crystal; symmetry; system; method; remark; static dielectric constant κ; measured
WCs2O2S2; C2/c; (001) in-plane biaxial strain of -0.75%; PBEsol; -; 6.3; -
SnCd2Se2S2; Fmm2; -; r2SCAN; -; 9.2; -
TiBaN2; P4/nmm; -; PBEsol; doubtful; 41.1; -
MgCd4S4Se; R3m; (11-20) in-plane biaxial strain of +2.4%; r2SCAN; doubtful; 9.0; -
CsBrCl2; R-3m; -; LDA; -; 7.3; -
Sb2SO6; C2/c; -2.25% equibiaxial strain in (010), other strain components zero; r2SCAN; -; 13.2; -
Ga3BP3Sb; Amm2; constrained to the Al3BP3Sb lattice; r2SCAN; doubtful; 12.2; -
SnLa2BaO6; R3; +1.5% uniaxial deformation along [0001]; r2SCAN; -; 18.6; -
B-Ta2O5; -; -; PBEsol; -; 32.5; Ta2O5 (phase not stated): static permittivity 26
MgCa2Se3; P-3m1; -; PBEsol; -; 13.5; -
MgBr2; I-42d; constrained to the MgCl2 lattice; r2SCAN; doubtful: it relaxed to a cell whose proportions differ from the given one's by over 8%; 4.7; -
CuAuK2S2; C2/m; -; r2SCAN; -; 8.9; -
RhAgCaH6; F-43m; -; PBEsol; -; 10.9; -
MgBaS2O8; R-3; +2.4% equibiaxial strain in (10-10), other strain components zero; PBEsol; -; 9.9; -
Zn2HgBeMg2Te6; C2; applied [100]–[010] shear of +2.25%; r2SCAN; -; 10.6; -
cotunnite HfO2; Pnma; +2.4% biaxial strain in the (001) plane, other dimensions held; r2SCAN; -; 36.9; unstrained HfO2 (phase not stated): static permittivity 25 (298 K)
GaPt2Zr2Sb; I-42d; +1.6% uniaxial deformation along [110]; r2SCAN; doubtful; 20.4; -
SrGeSeO6; P312; -; r²SCAN+D3(BJ)-ATM; -; 9.5; -
Cu2SiS3; Cmc21; +1% uniaxial strain along [100]; PBEsol; -; 10.8; -
SrV2O6; C2/m; at 6 GPa; r²SCAN+D3(BJ); -; 21.4; -
KNa2N9; C2/m; -; PBEsol; -; 5.0; -
LiNa2S3; Cm; -; PBEsol; -; 8.9; -
Mg2SeTe; R3m; -; PBEsol; -; 7.8; -
InScRb2I4Br2; P-1; -; PBEsol; -; 13.1; -
Hf2GeSiO8; Cmm2; -; PBEsol; -; 28.4; -
SnZn2SiN4; I-4; (001) in-plane biaxial strain of -1%; PBEsol; -; 11.1; -
MgB2GeN4; I-42m; +2.4% uniaxial deformation along [100]; PBEsol; -; 11.7; -
La2Sr2O2Te3; C2/m; -; PBEsol; doubtful; 17.2; -
AgTlTe; Cmcm; -; PBEsol; doubtful; 51.1; -
BiLaNa2SeS3; Pm; -; PBEsol; -; 32.3; -
CdCu2SiS2Se2; Fmm2; -; PBEsol; doubtful; 11.8; -
CsHF; C2/m; -; SOGGA; -; 6.6; -